crystal & space group & case & theory & remark & result \\
\hline
CaPb4Se3S2 & #8 & - & r²SCAN & - & theoretical lowest direct bandgap 1.366 eV \\
Cs3KLi2P2 & #6 & +1.12% shear strain between [001] and [010] & DD-RSH-CAM & - & theoretical lowest direct bandgap 2.000 eV \\
CdAg2TiS4 & #82 & on the lattice of MgAg2TiS4 & DFT-LDA & - & theoretical lowest direct bandgap 1.403 eV \\
TlIO3 & #160 & - & HSE & - & theoretical lowest direct bandgap 4.065 eV \\
Tl2ICl & #38 & -1% biaxial strain in the (001) plane & RS-DDH & - & theoretical lowest direct bandgap 2.605 eV \\
LiBeAs & #129 & +1.5% biaxial strain in the (100) plane & HSE06@PBE & - & theoretical lowest direct bandgap 1.864 eV \\
Cs2CuAuBr6 & #139 & on the lattice of Cs2CuAuI6 & PBE0 & - & theoretical lowest direct bandgap 2.536 eV \\
HfNF & #166 & - & HSE & - & theoretical lowest direct bandgap 3.636 eV; hole effective mass m_h* harmonically averaged over directions 1.280 m0 \\
K2ZnCdSTe2 & #8 & - & DD-r2SCANH & - & theoretical lowest direct bandgap 3.175 eV \\
ClF & P21/c & at 3 GPa & r2SCAN+D3(BJ) & - & theoretical lowest direct bandgap 2.213 eV \\
stannite Cu2CdSnTe4 & - & +0.75% uniaxial strain along [100] & Hartree-Fock & doubtful & theoretical lowest direct bandgap 6.195 eV \\
Ga2AlB2P5 & #160 & - & HISS & - & theoretical lowest direct bandgap 2.046 eV; hole effective mass m_h* harmonically averaged over directions 0.325 m0 \\